| compound | theory | remark | result |
|---|---|---|---|
| fluorinated α-Al2O3(0001), with 5.1 terminal F and 5.1 bridging F per nm² | HSE06//r2SCAN+rVV10 | a thin slab's edges, which may be those of its other face | VBM energy with respect to the vacuum level -11.17 eV; E_CBM (vs. vacuum) -3.56 eV |
| α-cristobalite SiO2(101) with 4.9 F per nm² | r2SCAN+rVV10 | a thin slab's edges, which may be those of its other face | VBM energy with respect to the vacuum level -9.39 eV; E_CBM (vs. vacuum) -2.31 eV |
| hydroxylated monoclinic HfO2(-111), with 2.3 terminal OH, 2.3 bridging OH and 2.3 H2O per nm² | r2SCAN+rVV10 | a thin slab's edges, which may be those of its other face | VBM energy with respect to the vacuum level -6.57 eV; E_CBM (vs. vacuum) -1.72 eV |
| Si(100)-(2×1), with one Cl on each dimer atom | HSE06//r2SCAN+rVV10 | a thin slab's edges, which may be those of its other face | VBM energy with respect to the vacuum level -6.49 eV; E_CBM (vs. vacuum) -4.80 eV |
| GaN(0001), with three F for every four top Ga atoms | r2SCAN+rVV10 | the slab has an unscreened polarization field; a thin slab's edges, which may be those of its other face | VBM energy with respect to the vacuum level -8.39 eV; E_CBM (vs. vacuum) -5.87 eV |
| hydroxylated wurtzite ZnO(0001), with 5.6 bridging OH per nm² | r2SCAN+rVV10 | the slab has an unscreened polarization field; a thin slab's edges, which may be those of its other face | VBM energy with respect to the vacuum level -4.22 eV; E_CBM (vs. vacuum) -2.65 eV |
| hydroxylated bixbyite In2O3(111), with 3.4 bridging OH per nm² | HSE06//r2SCAN+rVV10 | a thin slab's edges, which may be those of its other face | VBM energy with respect to the vacuum level -6.43 eV; E_CBM (vs. vacuum) -3.70 eV |
| free-standing monolayer 2H-MoSe2 | HSE06 | such values missed their lab check | absolute VBM energy (vacuum level = 0) -5.72 eV |